| formula | space group | case | functional | remark | formation energy from the elements [eV per atom] |
|---|---|---|---|---|---|
| K2AgAs | P63/mmc | - | GGA-PBEsol | - | -0.2 |
| CsCl-type ZrCu | - | - | SCAN | doubtful: it includes the strain energy of another functional's geometry | -0.2 |
| MgSnZnO3 | P3m1 | - | SevenNet-0 (machine-learned potential) | - | -1.7 |
| HgPbSe2 | P3m1 | - | LDA | - | -0.2 |
| Ge5C | P3m1 | - | MACE-MPA-0 (machine-learned potential) | - | 0.4 |
| 1T-NbSe₂ | P3̄m1, trigonal | - | optB88-vdW | - | -0.8 |
| RbKBrI | P4/mmm | - | GGA-PBE | - | -1.7 |
| NbRe3 | Cmmm | - | GGA-PBEsol | - | 0.1 |
| TaNbP2 | C2/m | - | GGA-PBE | - | -0.6 |
| Lu₂Ge₂O₅ | P3̄m1, trigonal | - | vdW-DF-cx | doubtful: it includes the strain energy of another functional's geometry | -2.3 |
| ordered ZnSe₀.₅S₀.₅ | P3m1, trigonal | P3m1 atomic arrangement with 38% mixed pairs | PBE+D4 | doubtful: it includes the strain energy of another functional's geometry | -0.8 |
| ordered Cd₀.₄Zn₀.₆S₀.₆Se₀.₄ | R3m, rhombohedral | - | PBE+D3 | doubtful: it includes the strain energy of another functional's geometry | -0.7 |